First-principles data

monoclinic SrCF (space group C2/m, monoclinic), N on the C site (NC), 1 in 8 by r2SCAN meta-GGA → lattice constant a 7.197 angstrom, b-axis lattice constant 4.078 angstrom, c-axis length 7.149 angstrom, average distance from the impurity site to its closest neighbour 1.201 angstrom, relative change in volume per atom -1.659 %
TiTaMo3 (space group Fmm2), (010) surface, 6.8 Å film by GGA-PBEsol → WF 4.8 eV
U2Ni3Al (space group P63/mmc), (10-10) surface, 8.9 Å film by GGA-PBEsol → average nearest-neighbor distance 2.454 angstrom, distance between the top and bottom atomic planes of the slab 7.511 angstrom, separation of the closest pair of atoms 2.367 angstrom
orthorhombic Cu₂AgAu (space group Pmmm, orthorhombic), (110) surface, 8.8 Å film by rVV10 → WF 5.1 eV